First-principles data

We ran one-shot HSE06 on r²SCAN+rVV10 orbitals and geometries on a freestanding Hf0.5Zr0.5O2 membrane with (001) faces and 7 cation layers, derived from the monoclinic P21/c polymorph (Hf and Zr ordered on alternating planes, unpassivated) (remark: not checked against measurements; the k-mesh can miss a band edge) and found that its IP (surface with the higher vacuum level) is 8.08 eV, its ionisation energy I measured to the lower of the slab's two vacuum levels is 7.96 eV, its electron affinity (E_vac − EC), higher-E_vac face is 3.01 eV, its electron affinity of the surface with the lower vacuum level is 2.90 eV and its computed E_gap (counting any surface states) is 5.06 eV.
When a free-standing cubic (P-43m) HfO2(111) slab with 3 cation layers (uncovered surfaces, symmetry kept fixed) is calculated with one-shot HSE06 on r²SCAN+rVV10 orbitals and geometries (remark: not checked against measurements; keeps its phase only while its symmetry is held; the k-mesh can miss a band edge), the IP (surface with the higher vacuum level) is 7.85 eV, the ionisation energy I measured to the lower of the slab's two vacuum levels is 7.82 eV, the electron affinity (E_vac − EC), higher-E_vac face is 1.96 eV, the electron affinity of the surface with the lower vacuum level is 1.93 eV and the computed E_gap (counting any surface states) is 5.89 eV.
We ran HSE06 on r²SCAN+rVV10 geometries on a free-standing (-101) film of 8 cation layers cut from monoclinic (P21/c) ZrO2 (with 1 × (O replaced by NH) on each face per 35 Å² cell) (remark: this method missed its lab check; sensitive to the arrangement of H; the k-mesh can miss a band edge) and found that its bulk-referenced ionization potential (average of the two surfaces) is 7.00 eV.